clean GaP(110) slab, reaction Al(CH3)3(g) → Al(CH3)2* + CH3* (dissociative adsorption; Al(CH3)2 goes to the P atom and CH3 to the Ga atom) at two bonded surface atoms (bare Ga and bare P), slab area 1.25 nm² per cell; HSE06-D3(BJ)//r²SCAN+rVV10 (remark: not checked against measurements); reactant adsorption energy (negative if bound): -1.47 eV; relative energy of the product (non-interacting reactants taken as zero): -1.73 eV
bare NiAl(110), O atom (bonded to N, and to Al of the surface) of intact adsorbed N2O, coverage 1.08 per nm²; r²SCAN on r²SCAN+rVV10 geometries (remark: at best metastable, as a reacted form is lower); Q_Bader of O (ground state): -0.90 e; Q_Bader of O (final state, incl. core-hole charge): -0.58 e; adsorbate's uptake of Bader electrons in response to core ionisation (overstates the charge transfer): 0.63
clean m-HfO2(-111), adsorbed product of the step Hf(NMe2)4 → Hf(NMe2)3* + NMe2*, at a coverage of 0.76/nm²; r²SCAN on r²SCAN+rVV10 geometries (remark: the product may have lower forms); adsorption-induced vacuum level shift ΔE_vac (relative to the surface without adsorbate): -0.75 eV
interstitial H2O (molecular or as 2 OH) in a-In-Ga-Zn-O with In:Ga:Zn = 2:3:1, at a site beside a void where it rests at charge 0 as two hydroxyls, with O bonded to Ga at 2.08 Å, In at 2.20 Å, In at 2.36 Å, and O bonded to In at 2.11 Å, In at 2.22 Å; HISS (remark: a learned potential made the glass; not checked against measurements, and a related check on crystals missed; one site in one model); energy of the dissociated state (two OH groups) relative to the molecular state: -0.48 eV
aluminum at the coincidence-lattice interface between the (111) face of Cu and the (110) face of Mo, areal solute density 1/1.11 nm⁻², commensurate 10:8 surface cells, θ = 5.3°, ε(Mo) = 0.3%, -1.7%; PBEsol (remark: the same calculation in r2SCAN missed its lab check; an idealized interface, with no sites tried inside the Mo; the conductor would break within itself first); change in ideal work of separation per segregant atom, Rice-Wang thermodynamic model, segregant on the Mo fracture surface (negative if embrittling): 0.55 eV
ZnO (P63mc), Se on O's site at the I2 stacking fault on (0001), charge 0; HSE06 on r²SCAN geometries (remark: not checked against measurements); ΔE_seg (site adjacent to the fault plane, nearest position, negative = segregation favored): -0.140 eV
4H-carborundum, carbon divacancy (v_C–v_C), 4H polytype, charge +1, spin 1/2, on the hexagonal site of C and the quasi-cubic site of C, about Cs symmetry, nucleus: C with 4 Si at 1.87 to 2.03 Å, 3.43 Å from the atom with the most spin, mean of 2 alike; HSE06; principal ¹³C hyperfine coupling constant of smallest magnitude: 29.0 MHz; ¹³C hyperfine tensor eigenvalue with the second-largest absolute value: 29.4 MHz; ¹³C hyperfine tensor eigenvalue with the largest absolute value: 42.7 MHz; core-polarization correction to the ¹³C Fermi-contact hyperfine coupling: -4.43 MHz
polar orthorhombic (Pca21) Hf0.5Zr0.5O2 with In on 12.5% of the cation sites and compensating vacancies on 3.12% of the O sites, zero pressure, one Hf14Zr14In4O62 SQS; LDA (remark: not checked against measurements; the polar phase is strongly distorted); average high-frequency dielectric constant ε∞: 5.24
rutile TiO2 supercell (8 formula units) with 1 Al and 1 Ta substituting for Ti atoms, (110) film commensurately strained to a IrO2 substrate, minimum-energy configuration among those examined, Cm symmetry; HSE06 on r²SCAN+rVV10 geometries (remark: not checked against measurements; for one orientation of the dopants); computed band-gap energy: 3.6 eV
an O vacancy holding one H in amorphous InGaZnO4 (cooled at 270 K/ps), mean over 3 sites with 2 In + 1 Ga + 1 Zn around the site, Fermi level at the conduction band minimum, against ½O2 and ½H2; HSE06 (remark: a learned potential made the glass; not checked against measurements); formation energy of the defect in the +1 charge state: 3.17 eV
acetylacetone (enol) adsorbed on a free monolayer of WSe2, adsorbed without dissociation, 0.66/nm²; r²SCAN+rVV10 (remark: not checked against measurements); E_ads (negative for stable adsorption): -0.53 eV
gaseous RhCl(CO)3, name: tricarbonylchlororhodium; ωB97M-V//ωB97X-D3(BJ) (remark: not checked against measurements); ionization energy without geometry relaxation: 9.21 eV; first adiabatic ionization energy: 8.93 eV; vertical electron affinity: 1.01 eV; AEA: 1.45 eV; vertical photodetachment energy of the anion: 2.42 eV